Calculated properties

We ran r²SCAN on Hg3AgPd2Ra3 (P-62m) and found that its volume is 29.8 Å³ per atom.
When TlC4N3 (P-1) is calculated with r²SCAN, the static dielectric constant is 7.3.
We ran r²SCAN on SnCdTl2Se4 (I-42m) and found that its electronic permittivity is 8.11, its lowest optical vibration at Γ is 19 cm⁻¹ and its top vibration frequency is 248 cm⁻¹.
When Sn4O(PO4)2 (I-4) is calculated with r²SCAN, the net magnetic moment is 0.00 μB per atom.
When ScSiO6P (P1) is calculated with HSE06, the calculated band gap is 7.01 eV.
We ran r²SCAN on AlNiSi (Pnma) and found that its share of sunlight that a flat surface absorbs is 39 %, its plasmonic quality −ε1/ε2 at 633 nm is 0.00, its reflectance at 633 nm is 52 %, its transmittance of daylight through a film 10 nm thick is 18 %, its contrast of the reflectance between polarisations at 633 nm is 7 points and its redness a* less yellowness b* is -3.
When SbBO3 (Cc) is calculated with HSE06, the calculated band gap is 5.28 eV.
We ran r²SCAN on ScKP2O7 (R3m) and found that its net magnetic moment is 0.00 μB per atom.
We ran r2SCAN, for the best-conducting or the mean polarisation on AlReO4 (C2/m) and found that its photon energy at which transitions between bands give an ε2 of 1 for the best-conducting or the mean polarisation is 0.34 eV.
When Ge4Te3I2 (Cm) is calculated with optB88-vdW, the net magnetic moment is 0.00 μB per atom.
We ran PBEsol on GeSb (Fm-3m) and found that its density is 6.86 g/cm³ and its states at Fermi level is 0.47 per eV per atom.
We ran r²SCAN on Ga2GeO5 (C2/c) and found that its density-of-states mass of the electrons is 0.25 mₑ, its electron mass in the lightest direction is 0.26 mₑ, its electron mass in the heaviest direction is 0.26 mₑ, its electrons' distance to the next band at their edge is 3.87 eV, its density-of-states mass of the holes is 4.38 mₑ and its hole mass in the lightest direction is 1.99 mₑ.